Relaxed structures from a DFT study of these cases:
- the reaction Sn(Me2amd)* + F* + H(Me2amd)(g) → Sn(Me2amd)2* + HF(g) (Me2amd = N,N'-dimethylacetamidinate) at a top Sn atom (originally bonded to 5 O and 1 F) on fluorinated rutile SnO2(110), with 9.3 F per nm²
- the reaction Sn(Me2amd)2* + 2 F* → Sn vacancy + SnF2(Me2amd)2(g) (Me2amd = N,N'-dimethylacetamidinate) at a top Sn atom (originally bonded to 5 O and 1 F) on fluorinated rutile SnO2(110), with 9.3 F per nm²
- the reaction Sn* + 4 F* → Sn vacancy + SnF4(g) at a top Sn atom (originally bonded to 5 O and 1 F) on fluorinated rutile SnO2(110), with 9.3 F per nm²
- the reaction Sn* + 4 F* + 2 H(Me2amd)(g) → Sn vacancy + SnF2(Me2amd)2(g) + 2 HF(g) (Me2amd = N,N'-dimethylacetamidinate) at a top Sn atom (originally bonded to 5 O and 1 F) on fluorinated rutile SnO2(110), with 9.3 F per nm²
- a top Sn atom (originally bonded to 5 O and 1 F) carrying 1 Me2amd (the surface has 1 F fewer; Me2amd = N,N'-dimethylacetamidinate) on fluorinated rutile SnO2(110), with 9.3 F per nm²
- a top Sn atom (originally bonded to 5 O and 1 F) carrying 2 Me2amd (the surface has 2 F fewer; Me2amd = N,N'-dimethylacetamidinate) on fluorinated rutile SnO2(110), with 9.3 F per nm²

They can include metastable forms and reference structures, such as a clean host or a free molecule. Learned potentials proposed many of the starting structures, and made any amorphous part.

A slab (C8F22H18N4O84Sn48), relaxed in r2SCAN+rVV10 with the first 78 atoms held:
184
Lattice="11.7086 0 0 4.0184 10.9974 0 0 0 35" pbc="T T F"
F 2.622 1.834 6.001
F 5.241 3.667 6.001
F 7.865 5.499 6.001
F 10.487 7.33 6.001
F 13.108 9.16 6
F 4.019 10.996 6
F 7.162 0.92 6.77
F 9.783 2.751 6.77
F 12.404 4.586 6.769
F 3.317 6.419 6.77
F 5.939 8.251 6.77
F 8.559 10.085 6.769
Sn 11.705 0.003 7.896
Sn 2.618 1.837 7.897
Sn 5.239 3.67 7.898
Sn 7.86 5.502 7.898
Sn 10.481 7.336 7.897
Sn 13.102 9.168 7.897
O 9.626 0.187 8.003
O 4.697 1.655 8.011
O 12.247 2.02 8.004
O 7.318 3.487 8.01
O 3.159 3.853 8.006
O 9.939 5.321 8.011
O 5.781 5.686 8.006
O 12.56 7.154 8.012
O 8.402 7.519 8.005
O 3.473 8.987 8.01
O 11.023 9.352 8.005
O 6.094 10.82 8.011
Sn 5.851 0.004 8.1
Sn 8.472 1.837 8.101
Sn 11.093 3.67 8.098
Sn 13.714 5.503 8.1
Sn 4.627 7.336 8.1
Sn 7.248 9.169 8.099
O 7.161 0.921 9.353
O 9.782 2.755 9.352
O 12.402 4.587 9.352
O 3.316 6.42 9.352
O 5.937 8.254 9.352
O 8.558 10.087 9.352
O 11.704 0.006 9.982
O 2.617 1.838 9.983
O 5.239 3.671 9.983
O 7.86 5.503 9.983
O 10.481 7.336 9.983
O 13.102 9.17 9.983
Sn 1.308 0.92 11.277
Sn 3.929 2.753 11.277
Sn 6.55 4.586 11.278
Sn 9.171 6.419 11.278
Sn 11.792 8.252 11.277
Sn 14.413 10.085 11.277
O 9.217 0.772 11.363
Sn 7.162 0.921 11.416
O 5.106 1.071 11.364
O 11.839 2.604 11.364
Sn 9.783 2.753 11.415
O 7.727 2.903 11.363
O 2.751 4.437 11.364
Sn 12.404 4.586 11.414
O 10.348 4.736 11.364
O 5.373 6.27 11.362
Sn 3.317 6.42 11.415
O 12.969 6.569 11.362
O 7.994 8.103 11.363
Sn 5.938 8.252 11.415
O 3.882 8.402 11.363
O 10.614 9.936 11.362
Sn 8.559 10.085 11.415
O 6.503 10.235 11.362
O 11.706 0.004 12.594
O 2.618 1.837 12.595
O 5.239 3.671 12.595
O 7.86 5.504 12.595
O 10.482 7.336 12.595
O 13.102 9.169 12.594
O 7.161 0.917 13.412
O 9.765 2.737 13.474
O 12.397 4.566 13.462
O 3.325 6.403 13.457
O 5.96 8.254 13.463
O 8.584 10.098 13.477
Sn 2.613 1.837 14.612
Sn 5.248 3.664 14.624
Sn 7.861 5.504 14.621
Sn 10.491 7.327 14.628
Sn 13.101 9.172 14.639
Sn 4.022 10.986 14.628
O 9.674 0.14 14.694
O 4.655 1.702 14.697
O 12.265 1.977 14.712
O 7.29 3.542 14.689
O 3.182 3.821 14.728
O 9.912 5.349 14.689
O 5.805 5.658 14.71
O 12.546 7.176 14.685
O 8.432 7.484 14.716
O 3.458 9.004 14.676
O 11.051 9.293 14.697
O 6.081 10.85 14.68
Sn 5.895 0.03 14.813
Sn 8.434 1.801 14.805
Sn 11.064 3.648 14.787
Sn 13.706 5.497 14.77
Sn 4.637 7.34 14.766
Sn 7.281 9.188 14.782
O 7.152 0.936 16.037
O 9.723 2.76 16.106
O 12.383 4.576 16.073
O 3.323 6.419 16.069
O 5.967 8.261 16.078
O 8.581 10.114 16.122
O 2.622 1.792 16.68
O 5.236 3.708 16.709
O 7.877 5.489 16.704
O 10.49 7.302 16.698
O 13.133 9.131 16.7
O 4.066 10.94 16.693
Sn 1.3 0.9 17.936
Sn 3.869 2.794 17.859
Sn 6.553 4.626 17.926
Sn 9.193 6.405 17.945
Sn 11.792 8.26 17.94
Sn 14.404 10.104 17.956
O 11.844 2.544 18.051
O 2.748 4.423 18.051
Sn 12.346 4.562 18.15
O 10.267 4.693 18.081
O 5.4 6.261 18.087
Sn 3.293 6.453 18.138
O 12.928 6.576 18.057
Sn 5.963 8.291 18.142
O 3.884 8.446 18.059
O 6.568 10.294 18.129
Sn 9.712 2.63 18.182
O 8.051 8.088 18.165
Sn 8.689 10.123 18.2
O 9.326 0.699 18.258
O 5.095 1.219 18.251
O 7.571 2.948 18.43
O 10.635 9.774 18.351
F 2.55 1.906 19.262
F 5.195 3.701 19.33
F 7.834 5.589 19.299
F 10.55 7.137 19.311
F 13.209 9.024 19.287
F 4.146 10.936 19.324
Sn 6.457 1.692 19.738
F 9.866 2.807 20.111
F 12.436 4.54 20.066
F 3.342 6.377 20.053
F 5.884 8.304 20.074
N 8.694 10.314 20.366
H 9.428 8.377 20.613
H 11.386 9.628 20.783
N 7.729 0.643 21.028
N 4.685 1.525 21.013
H 7.712 8.508 21.014
C 4.144 0.334 21.085
C 8.676 9.014 21.066
H 3.187 3.011 21.288
N 7.331 2.792 21.4
H 8.653 4.425 21.484
H 6.928 4.828 21.505
H 12.942 9.977 21.526
C 11.894 10.277 21.489
C 4.115 2.652 21.744
H 4.829 3.47 21.743
H 6.51 10.139 21.742
C 7.983 1.716 21.786
H 2.246 0.894 21.858
C 7.673 4.119 21.859
C 2.969 0.087 21.987
H 8.96 9.156 22.112
H 11.436 10.139 22.474
H 9.798 2.321 22.62
H 3.913 2.377 22.781
C 8.948 1.7 22.916
H 3.266 0.082 23.04
H 7.679 4.159 22.953
H 9.303 0.695 23.129
H 8.506 2.133 23.814

A slab (C8F22H18N4O84Sn48), relaxed in r2SCAN+rVV10 with the first 78 atoms held:
184
Lattice="11.7086 0 0 4.0184 10.9974 0 0 0 35" pbc="T T F"
F 2.622 1.834 6.001
F 5.241 3.667 6.001
F 7.865 5.499 6.001
F 10.487 7.33 6.001
F 13.108 9.16 6
F 4.019 10.996 6
F 7.162 0.92 6.77
F 9.783 2.751 6.77
F 12.404 4.586 6.769
F 3.317 6.419 6.77
F 5.939 8.251 6.77
F 8.559 10.085 6.769
Sn 11.705 0.003 7.896
Sn 2.618 1.837 7.897
Sn 5.239 3.67 7.898
Sn 7.86 5.502 7.898
Sn 10.481 7.336 7.897
Sn 13.102 9.168 7.897
O 9.626 0.187 8.003
O 4.697 1.655 8.011
O 12.247 2.02 8.004
O 7.318 3.487 8.01
O 3.159 3.853 8.006
O 9.939 5.321 8.011
O 5.781 5.686 8.006
O 12.56 7.154 8.012
O 8.402 7.519 8.005
O 3.473 8.987 8.01
O 11.023 9.352 8.005
O 6.094 10.82 8.011
Sn 5.851 0.004 8.1
Sn 8.472 1.837 8.101
Sn 11.093 3.67 8.098
Sn 13.714 5.503 8.1
Sn 4.627 7.336 8.1
Sn 7.248 9.169 8.099
O 7.161 0.921 9.353
O 9.782 2.755 9.352
O 12.402 4.587 9.352
O 3.316 6.42 9.352
O 5.937 8.254 9.352
O 8.558 10.087 9.352
O 11.704 0.006 9.982
O 2.617 1.838 9.983
O 5.239 3.671 9.983
O 7.86 5.503 9.983
O 10.481 7.336 9.983
O 13.102 9.17 9.983
Sn 1.308 0.92 11.277
Sn 3.929 2.753 11.277
Sn 6.55 4.586 11.278
Sn 9.171 6.419 11.278
Sn 11.792 8.252 11.277
Sn 14.413 10.085 11.277
O 9.217 0.772 11.363
Sn 7.162 0.921 11.416
O 5.106 1.071 11.364
O 11.839 2.604 11.364
Sn 9.783 2.753 11.415
O 7.727 2.903 11.363
O 2.751 4.437 11.364
Sn 12.404 4.586 11.414
O 10.348 4.736 11.364
O 5.373 6.27 11.362
Sn 3.317 6.42 11.415
O 12.969 6.569 11.362
O 7.994 8.103 11.363
Sn 5.938 8.252 11.415
O 3.882 8.402 11.363
O 10.614 9.936 11.362
Sn 8.559 10.085 11.415
O 6.503 10.235 11.362
O 11.706 0.004 12.594
O 2.618 1.837 12.595
O 5.239 3.671 12.595
O 7.86 5.504 12.595
O 10.482 7.336 12.595
O 13.102 9.169 12.594
O 7.161 0.918 13.412
O 9.765 2.737 13.474
O 12.397 4.566 13.462
O 3.325 6.403 13.457
O 5.96 8.254 13.463
O 8.584 10.098 13.477
Sn 2.613 1.837 14.611
Sn 5.248 3.664 14.624
Sn 7.861 5.505 14.621
Sn 10.491 7.327 14.628
Sn 13.101 9.173 14.639
Sn 4.022 10.986 14.628
O 9.674 0.14 14.694
O 4.655 1.703 14.697
O 12.265 1.977 14.712
O 7.289 3.542 14.689
O 3.182 3.821 14.729
O 9.912 5.349 14.689
O 5.805 5.659 14.71
O 12.546 7.176 14.685
O 8.432 7.485 14.715
O 3.459 9.004 14.676
O 11.051 9.294 14.697
O 6.081 10.851 14.68
Sn 5.895 0.031 14.813
Sn 8.434 1.802 14.806
Sn 11.064 3.648 14.788
Sn 13.706 5.497 14.771
Sn 4.637 7.34 14.766
Sn 7.282 9.188 14.783
O 7.152 0.936 16.037
O 9.722 2.76 16.108
O 12.383 4.575 16.073
O 3.323 6.42 16.069
O 5.968 8.262 16.078
O 8.581 10.116 16.123
O 2.62 1.792 16.679
O 5.235 3.709 16.709
O 7.877 5.491 16.703
O 10.491 7.301 16.697
O 13.134 9.131 16.7
O 4.067 10.939 16.693
Sn 1.299 0.9 17.936
Sn 3.867 2.796 17.856
Sn 6.553 4.627 17.925
Sn 9.194 6.406 17.945
Sn 11.793 8.26 17.939
Sn 14.405 10.103 17.956
O 11.842 2.543 18.052
O 2.746 4.424 18.052
O 10.265 4.692 18.082
O 5.4 6.262 18.087
Sn 3.293 6.454 18.137
O 12.928 6.575 18.057
Sn 5.965 8.291 18.142
O 3.886 8.446 18.06
O 6.569 10.296 18.132
Sn 9.71 2.63 18.186
Sn 12.344 4.562 18.151
O 8.053 8.09 18.165
Sn 8.691 10.125 18.2
O 9.329 0.698 18.26
O 5.093 1.223 18.253
O 7.568 2.949 18.435
O 10.636 9.772 18.351
F 2.547 1.908 19.26
F 5.191 3.704 19.332
F 7.834 5.593 19.298
F 10.552 7.136 19.311
F 13.213 9.02 19.286
F 4.147 10.935 19.325
Sn 6.442 1.705 19.746
F 9.864 2.807 20.115
F 12.434 4.538 20.068
F 3.343 6.377 20.053
F 5.892 8.303 20.075
N 8.701 10.325 20.366
H 9.461 8.399 20.621
H 11.46 9.639 20.78
N 7.724 0.667 21.022
N 4.672 1.534 21.017
H 7.737 8.504 21.001
C 4.139 0.339 21.086
C 8.693 9.024 21.066
H 3.167 3.013 21.286
N 7.33 2.813 21.401
H 8.624 4.471 21.496
H 6.893 4.842 21.466
H 12.996 10.053 21.536
C 11.936 10.31 21.485
C 4.094 2.658 21.746
H 4.805 3.478 21.749
H 6.509 10.133 21.731
C 7.998 1.744 21.771
H 2.239 0.887 21.861
C 7.641 4.152 21.852
C 2.964 0.081 21.984
H 8.961 9.17 22.115
H 9.905 1.236 22.502
H 11.479 10.158 22.47
H 3.887 2.382 22.782
C 8.981 1.671 22.884
H 7.61 4.211 22.944
H 3.26 0.068 23.037
H 9.196 2.656 23.287
H 8.605 1.024 23.68

A slab (C8F22H18N4O84Sn48), relaxed in r2SCAN+rVV10 with the first 78 atoms held:
184
Lattice="11.7086 0 0 4.0184 10.9974 0 0 0 35" pbc="T T F"
F 2.622 1.834 6.001
F 5.241 3.667 6.001
F 7.865 5.499 6.001
F 10.487 7.33 6.001
F 13.108 9.16 6
F 4.019 10.996 6
F 7.162 0.92 6.77
F 9.783 2.751 6.77
F 12.404 4.586 6.769
F 3.317 6.419 6.77
F 5.939 8.251 6.77
F 8.559 10.085 6.769
Sn 11.705 0.003 7.896
Sn 2.618 1.837 7.897
Sn 5.239 3.67 7.898
Sn 7.86 5.502 7.898
Sn 10.481 7.336 7.897
Sn 13.102 9.168 7.897
O 9.626 0.187 8.003
O 4.697 1.655 8.011
O 12.247 2.02 8.004
O 7.318 3.487 8.01
O 3.159 3.853 8.006
O 9.939 5.321 8.011
O 5.781 5.686 8.006
O 12.56 7.154 8.012
O 8.402 7.519 8.005
O 3.473 8.987 8.01
O 11.023 9.352 8.005
O 6.094 10.82 8.011
Sn 5.851 0.004 8.1
Sn 8.472 1.837 8.101
Sn 11.093 3.67 8.098
Sn 13.714 5.503 8.1
Sn 4.627 7.336 8.1
Sn 7.248 9.169 8.099
O 7.161 0.921 9.353
O 9.782 2.755 9.352
O 12.402 4.587 9.352
O 3.316 6.42 9.352
O 5.937 8.254 9.352
O 8.558 10.087 9.352
O 11.704 0.006 9.982
O 2.617 1.838 9.983
O 5.239 3.671 9.983
O 7.86 5.503 9.983
O 10.481 7.336 9.983
O 13.102 9.17 9.983
Sn 1.308 0.92 11.277
Sn 3.929 2.753 11.277
Sn 6.55 4.586 11.278
Sn 9.171 6.419 11.278
Sn 11.792 8.252 11.277
Sn 14.413 10.085 11.277
O 9.217 0.772 11.363
Sn 7.162 0.921 11.416
O 5.106 1.071 11.364
O 11.839 2.604 11.364
Sn 9.783 2.753 11.415
O 7.727 2.903 11.363
O 2.751 4.437 11.364
Sn 12.404 4.586 11.414
O 10.348 4.736 11.364
O 5.373 6.27 11.362
Sn 3.317 6.42 11.415
O 12.969 6.569 11.362
O 7.994 8.103 11.363
Sn 5.938 8.252 11.415
O 3.882 8.402 11.363
O 10.614 9.936 11.362
Sn 8.559 10.085 11.415
O 6.503 10.235 11.362
O 11.706 0.004 12.594
O 2.618 1.837 12.595
O 5.239 3.671 12.595
O 7.86 5.504 12.595
O 10.482 7.336 12.595
O 13.102 9.169 12.594
O 7.157 0.938 13.41
O 9.768 2.727 13.473
O 12.405 4.557 13.461
O 3.329 6.395 13.454
O 5.946 8.262 13.459
O 8.573 10.112 13.48
Sn 2.61 1.836 14.609
Sn 5.255 3.671 14.623
Sn 7.876 5.515 14.637
Sn 10.489 7.333 14.621
Sn 13.086 9.167 14.647
Sn 4.013 10.98 14.627
O 9.664 0.132 14.706
O 4.656 1.707 14.703
O 12.262 1.97 14.717
O 7.299 3.553 14.711
O 3.188 3.817 14.737
O 9.919 5.348 14.662
O 5.818 5.664 14.722
O 12.551 7.174 14.677
O 8.425 7.498 14.68
O 3.441 8.998 14.694
O 11.044 9.308 14.655
O 6.075 10.848 14.682
Sn 5.895 0.038 14.801
Sn 8.435 1.804 14.81
Sn 11.064 3.649 14.786
Sn 13.706 5.492 14.774
Sn 4.633 7.338 14.759
Sn 7.274 9.186 14.776
O 7.147 0.935 16.036
O 9.725 2.758 16.104
O 12.389 4.559 16.074
O 3.341 6.401 16.062
O 5.951 8.274 16.072
O 8.575 10.131 16.131
O 10.48 7.343 16.647
O 2.627 1.764 16.675
O 5.265 3.71 16.708
O 7.941 5.551 16.732
O 13.054 9.115 16.732
O 4.039 10.929 16.69
Sn 3.887 2.778 17.83
Sn 1.264 0.91 17.926
Sn 6.601 4.652 17.897
Sn 14.368 10.093 17.947
O 11.834 2.536 18.047
O 2.771 4.384 18.045
Sn 9.262 6.465 18.048
O 13.006 6.496 18.021
Sn 11.814 8.114 17.984
O 10.281 4.673 18.092
O 5.418 6.261 18.071
Sn 3.333 6.404 18.131
O 8.019 8.155 18.14
Sn 5.934 8.29 18.133
O 3.853 8.43 18.061
F 10.622 9.86 18.13
O 6.498 10.309 18.137
O 9.299 0.7 18.234
O 5.115 1.208 18.242
Sn 9.712 2.633 18.182
Sn 12.352 4.539 18.161
Sn 8.566 10.165 18.181
O 7.584 2.962 18.424
F 2.563 1.881 19.24
F 5.226 3.686 19.32
F 7.815 5.612 19.314
O 10.568 7.309 19.283
F 13.141 9.051 19.291
F 4.102 10.935 19.315
Sn 6.459 1.762 19.742
F 3.39 6.336 20.048
F 9.865 2.761 20.118
F 12.499 4.467 20.072
F 5.869 8.313 20.067
N 8.751 10.309 20.308
H 9.428 8.345 20.575
H 11.381 9.616 20.802
C 4.153 0.328 21.02
N 7.712 0.654 21.008
N 4.685 1.519 20.992
H 7.72 8.545 21.005
C 8.703 9.014 21.031
H 3.193 3.014 21.241
N 7.352 2.806 21.412
H 8.68 4.436 21.513
H 6.958 4.843 21.492
H 12.925 10.003 21.548
H 6.457 10.148 21.518
C 11.875 10.294 21.489
C 4.094 2.633 21.729
H 2.252 0.898 21.784
C 7.998 1.717 21.771
H 4.819 3.441 21.78
C 2.939 0.055 21.859
C 7.692 4.136 21.871
H 9.005 9.18 22.068
H 11.41 10.172 22.473
H 9.824 1.038 22.584
H 3.844 2.332 22.747
C 8.958 1.617 22.902
H 7.221 10.935 22.914
H 7.665 4.186 22.964
H 9.286 2.602 23.221
H 8.494 1.1 23.746

A slab (C8F22H18N4O84Sn48), relaxed in r2SCAN+rVV10 with the first 78 atoms held:
184
Lattice="11.7086 0 0 4.0184 10.9974 0 0 0 35" pbc="T T F"
F 2.622 1.834 6.001
F 5.241 3.667 6.001
F 7.865 5.499 6.001
F 10.487 7.33 6.001
F 13.108 9.16 6
F 4.019 10.996 6
F 7.162 0.92 6.77
F 9.783 2.751 6.77
F 12.404 4.586 6.769
F 3.317 6.419 6.77
F 5.939 8.251 6.77
F 8.559 10.085 6.769
Sn 11.705 0.003 7.896
Sn 2.618 1.837 7.897
Sn 5.239 3.67 7.898
Sn 7.86 5.502 7.898
Sn 10.481 7.336 7.897
Sn 13.102 9.168 7.897
O 9.626 0.187 8.003
O 4.697 1.655 8.011
O 12.247 2.02 8.004
O 7.318 3.487 8.01
O 3.159 3.853 8.006
O 9.939 5.321 8.011
O 5.781 5.686 8.006
O 12.56 7.154 8.012
O 8.402 7.519 8.005
O 3.473 8.987 8.01
O 11.023 9.352 8.005
O 6.094 10.82 8.011
Sn 5.851 0.004 8.1
Sn 8.472 1.837 8.101
Sn 11.093 3.67 8.098
Sn 13.714 5.503 8.1
Sn 4.627 7.336 8.1
Sn 7.248 9.169 8.099
O 7.161 0.921 9.353
O 9.782 2.755 9.352
O 12.402 4.587 9.352
O 3.316 6.42 9.352
O 5.937 8.254 9.352
O 8.558 10.087 9.352
O 11.704 0.006 9.982
O 2.617 1.838 9.983
O 5.239 3.671 9.983
O 7.86 5.503 9.983
O 10.481 7.336 9.983
O 13.102 9.17 9.983
Sn 1.308 0.92 11.277
Sn 3.929 2.753 11.277
Sn 6.55 4.586 11.278
Sn 9.171 6.419 11.278
Sn 11.792 8.252 11.277
Sn 14.413 10.085 11.277
O 9.217 0.772 11.363
Sn 7.162 0.921 11.416
O 5.106 1.071 11.364
O 11.839 2.604 11.364
Sn 9.783 2.753 11.415
O 7.727 2.903 11.363
O 2.751 4.437 11.364
Sn 12.404 4.586 11.414
O 10.348 4.736 11.364
O 5.373 6.27 11.362
Sn 3.317 6.42 11.415
O 12.969 6.569 11.362
O 7.994 8.103 11.363
Sn 5.938 8.252 11.415
O 3.882 8.402 11.363
O 10.614 9.936 11.362
Sn 8.559 10.085 11.415
O 6.503 10.235 11.362
O 11.706 0.004 12.594
O 2.618 1.837 12.595
O 5.239 3.671 12.595
O 7.86 5.504 12.595
O 10.482 7.336 12.595
O 13.102 9.169 12.594
O 7.178 0.919 13.396
O 8.579 10.086 13.447
O 9.77 2.736 13.468
O 12.404 4.576 13.458
O 3.326 6.412 13.461
O 5.94 8.242 13.457
Sn 2.612 1.847 14.627
Sn 7.858 5.494 14.638
Sn 10.491 7.331 14.633
Sn 4.027 10.987 14.635
Sn 5.9 0.041 14.747
O 9.676 0.141 14.707
O 4.655 1.699 14.675
O 12.261 1.981 14.704
O 7.296 3.533 14.666
Sn 5.253 3.659 14.651
O 3.193 3.829 14.729
O 9.913 5.353 14.704
O 5.803 5.654 14.73
O 12.547 7.18 14.693
O 8.426 7.473 14.723
O 3.451 9.006 14.702
Sn 7.26 9.169 14.735
Sn 13.098 9.172 14.654
O 11.05 9.299 14.681
O 6.083 10.851 14.676
Sn 8.435 1.799 14.791
Sn 11.076 3.659 14.763
Sn 13.714 5.501 14.773
Sn 4.631 7.336 14.784
O 7.142 0.927 16.012
O 8.589 10.094 16.003
O 9.717 2.781 16.073
O 12.387 4.583 16.065
O 3.315 6.429 16.08
O 5.961 8.271 16.078
O 2.605 1.831 16.69
O 7.866 5.442 16.742
O 10.499 7.328 16.711
O 13.086 9.161 16.741
O 4.08 10.952 16.706
O 5.312 3.631 16.754
Sn 3.93 2.716 17.95
Sn 9.189 6.417 17.939
Sn 1.33 0.907 17.957
O 11.856 2.558 18.046
O 2.784 4.407 18.048
Sn 6.541 4.61 18.031
Sn 11.766 8.274 18.013
Sn 14.408 10.116 17.967
Sn 8.69 10.163 17.991
Sn 9.775 2.66 18.104
Sn 12.396 4.568 18.14
O 10.303 4.707 18.091
O 5.393 6.263 18.103
Sn 3.3 6.441 18.148
O 12.93 6.596 18.081
O 8.063 8.133 18.088
O 3.885 8.452 18.096
Sn 5.977 8.284 18.161
O 6.578 10.277 18.164
O 9.377 0.747 18.278
O 4.903 1.075 18.369
O 10.521 9.699 18.529
O 7.798 3.184 18.771
F 2.477 1.936 19.328
F 5.161 3.715 19.33
F 7.823 5.761 19.334
F 13.159 9.104 19.341
F 4.159 10.939 19.33
F 10.512 7.12 19.352
F 9.932 2.768 20.125
F 12.431 4.543 20.063
F 3.29 6.448 20.07
F 6.042 8.236 20.097
Sn 7.86 2.844 20.84
H 4.656 0.097 20.947
H 4.416 1.832 20.921
H 10.704 9.481 21.084
N 6.395 1.269 21.189
H 13.825 10.316 21.306
H 10.588 0.89 21.447
C 4.987 1.041 21.394
H 4.976 5.79 21.411
H 10.251 5.908 21.469
C 7.326 0.42 21.601
N 8.531 0.971 21.615
H 4.533 4.103 21.575
N 6.589 4.439 21.637
H 10.833 4.284 21.747
C 9.779 0.275 21.831
N 8.774 4.455 21.906
C 5.23 4.859 21.923
H 7.099 7.143 21.896
C 11.05 10.009 21.978
C 10.099 5.012 22.077
C 7.638 5.116 22.081
H 11.928 9.503 22.373
H 4.727 1.021 22.46
C 7.53 6.482 22.655
H 10.246 9.976 22.716
H 9.954 0.099 22.898
H 5.077 4.988 23
H 8.497 6.863 22.971
H 10.29 5.252 23.128
H 6.844 6.482 23.505

A slab (C8F22H18N4O84Sn48), relaxed in r2SCAN+rVV10 with the first 78 atoms held:
184
Lattice="11.7086 0 0 4.0184 10.9974 0 0 0 35" pbc="T T F"
F 2.622 1.834 6.001
F 5.241 3.667 6.001
F 7.865 5.499 6.001
F 10.487 7.33 6.001
F 13.108 9.16 6
F 4.019 10.996 6
F 7.162 0.92 6.77
F 9.783 2.751 6.77
F 12.404 4.586 6.769
F 3.317 6.419 6.77
F 5.939 8.251 6.77
F 8.559 10.085 6.769
Sn 11.705 0.003 7.896
Sn 2.618 1.837 7.897
Sn 5.239 3.67 7.898
Sn 7.86 5.502 7.898
Sn 10.481 7.336 7.897
Sn 13.102 9.168 7.897
O 9.626 0.187 8.003
O 4.697 1.655 8.011
O 12.247 2.02 8.004
O 7.318 3.487 8.01
O 3.159 3.853 8.006
O 9.939 5.321 8.011
O 5.781 5.686 8.006
O 12.56 7.154 8.012
O 8.402 7.519 8.005
O 3.473 8.987 8.01
O 11.023 9.352 8.005
O 6.094 10.82 8.011
Sn 5.851 0.004 8.1
Sn 8.472 1.837 8.101
Sn 11.093 3.67 8.098
Sn 13.714 5.503 8.1
Sn 4.627 7.336 8.1
Sn 7.248 9.169 8.099
O 7.161 0.921 9.353
O 9.782 2.755 9.352
O 12.402 4.587 9.352
O 3.316 6.42 9.352
O 5.937 8.254 9.352
O 8.558 10.087 9.352
O 11.704 0.006 9.982
O 2.617 1.838 9.983
O 5.239 3.671 9.983
O 7.86 5.503 9.983
O 10.481 7.336 9.983
O 13.102 9.17 9.983
Sn 1.308 0.92 11.277
Sn 3.929 2.753 11.277
Sn 6.55 4.586 11.278
Sn 9.171 6.419 11.278
Sn 11.792 8.252 11.277
Sn 14.413 10.085 11.277
O 9.217 0.772 11.363
Sn 7.162 0.921 11.416
O 5.106 1.071 11.364
O 11.839 2.604 11.364
Sn 9.783 2.753 11.415
O 7.727 2.903 11.363
O 2.751 4.437 11.364
Sn 12.404 4.586 11.414
O 10.348 4.736 11.364
O 5.373 6.27 11.362
Sn 3.317 6.42 11.415
O 12.969 6.569 11.362
O 7.994 8.103 11.363
Sn 5.938 8.252 11.415
O 3.882 8.402 11.363
O 10.614 9.936 11.362
Sn 8.559 10.085 11.415
O 6.503 10.235 11.362
O 11.706 0.004 12.594
O 2.618 1.837 12.595
O 5.239 3.671 12.595
O 7.86 5.504 12.595
O 10.482 7.336 12.595
O 13.102 9.169 12.594
O 12.402 4.585 13.446
O 3.317 6.42 13.446
O 5.938 8.254 13.447
O 7.161 0.921 13.46
O 9.759 2.735 13.463
O 8.582 10.104 13.464
Sn 11.701 0.011 14.624
Sn 2.621 1.832 14.624
Sn 5.238 3.662 14.6
O 8.421 7.501 14.65
Sn 13.104 9.176 14.599
O 9.656 0.159 14.679
O 4.666 1.682 14.681
O 12.278 1.984 14.682
O 7.298 3.547 14.729
Sn 11.082 3.654 14.74
O 3.173 3.815 14.671
O 9.92 5.339 14.651
Sn 7.878 5.524 14.675
O 5.815 5.654 14.727
O 12.526 7.185 14.725
Sn 10.463 7.316 14.674
O 3.46 9.025 14.672
Sn 7.26 9.186 14.74
O 11.043 9.293 14.731
O 6.063 10.856 14.683
Sn 5.878 0.011 14.831
Sn 8.445 1.831 14.828
Sn 13.707 5.499 14.758
Sn 4.634 7.34 14.762
O 12.39 4.55 16.043
O 3.312 6.423 16.025
O 5.955 8.289 16.047
O 7.161 0.924 16.109
O 9.835 2.719 16.084
O 8.506 10.116 16.087
O 5.185 3.623 16.631
O 13.156 9.216 16.632
O 11.706 0.039 16.71
O 2.615 1.803 16.71
O 7.962 5.581 16.771
O 10.378 7.261 16.771
Sn 6.538 4.57 17.749
Sn 11.797 8.278 17.75
O 7.697 2.885 17.828
O 10.644 9.968 17.826
Sn 3.912 2.757 17.927
O 5.361 6.24 17.899
O 12.968 6.605 17.911
Sn 14.427 10.085 17.929
Sn 1.307 0.92 17.965
O 2.761 4.397 17.985
O 3.871 8.447 17.992
Sn 12.406 4.616 18.101
Sn 3.312 6.423 18.099
Sn 5.937 8.219 18.105
O 9.23 0.716 18.216
O 5.09 1.13 18.214
O 11.837 2.568 18.171
Sn 9.731 2.771 18.15
O 10.346 4.757 18.156
O 8.002 8.076 18.186
Sn 8.611 10.068 18.154
O 6.505 10.268 18.171
Sn 9.174 6.415 18.371
Sn 7.159 0.927 18.495
F 5.166 3.774 19.175
F 13.17 9.072 19.178
F 2.605 1.851 19.317
F 7.507 5.259 19.302
F 10.792 7.637 19.301
F 4.027 10.99 19.318
F 12.604 4.729 20.006
F 3.318 6.419 20.007
F 5.747 8.108 20.011
N 9.407 2.835 20.239
N 8.923 10.025 20.245
N 7.148 2.241 20.343
F 9.226 6.342 20.331
N 11.184 10.612 20.347
H 11.462 2.797 20.603
H 6.865 10.069 20.594
H 9.101 0.324 20.681
H 5.215 1.527 20.684
C 8.2 2.859 20.833
C 10.128 10.007 20.845
C 10.561 3.17 21.079
C 7.764 9.715 21.087
C 5.96 2.138 21.188
H 10.686 4.244 21.215
C 12.373 10.717 21.191
H 7.638 8.645 21.256
H 5.508 3.11 21.386
H 12.82 9.744 21.394
H 10.473 2.679 22.05
H 7.845 10.235 22.043
H 8.125 0.207 22.144
H 6.194 1.658 22.144
C 8.088 3.607 22.135
H 8.779 4.445 22.138
H 9.548 8.437 22.171
C 10.23 9.283 22.16
H 7.081 3.991 22.265
H 11.239 8.913 22.315
H 8.315 2.958 22.985
H 9.982 9.945 22.995
